Simulation summary

* InGaP2 (R3m), neutral In-on-Ga antisite (site 2 of 4), 48-atom cell, from the pure elements: r²SCAN+rVV10 (remark: doubtful: it includes the strain energy of another functional's geometry) ΔE_f 0.13 eV
* Hf6O (R-3, No. 148), neutral H interstitial defect, 28-atom host supercell, O-rich regime: HSE (remark: doubtful: it includes the strain energy of another functional's geometry) ΔE_f -0.20 eV
* Ag14PdPt (Amm2, No. 38), neutral Pt antisite on the Ag site (site 2 of 7), 32-site supercell, all Δμ = 0 relative to the elemental phases: SevenNet-l3i5 (machine-learned potential) ΔE_f 0.06 eV
* CdS2TeZn2 (P3m1, No. 156), neutral S vacancy (next to 1 Cd and 3 Zn), 24-site supercell, all Δμ = 0 relative to the elemental phases: vdW-DF3-opt2 (remark: doubtful: it includes the strain energy of another functional's geometry) ΔE_f 3.13 eV
* GeSi11 (Fmm2, No. 42), neutral Si vacancy (site 5 of 8), 36-atom host supercell, Ge-rich regime: MACE-MPA-0 (machine-learned potential) ΔE_f 2.48 eV
* Ge3Sn4 (P1, No. 1), neutral Ge vacancy (site 1 of 6), 28-atom host supercell, Sn-rich regime: SCAN (remark: doubtful: it includes the strain energy of another functional's geometry) ΔE_f 1.38 eV
* Ir3Al4 (R-3m), neutral Al vacancy (13-fold site), 28-atom cell, Al-rich: PET-OMat-S (machine-learned potential) ΔE_f 3.32 eV
* Al2As3Ga4P3 (Pm, No. 6), neutral P antisite on the As site (site 2 of 3), 24-site supercell, all Δμ = 0 relative to the elemental phases: r²SCAN ΔE_f -0.16 eV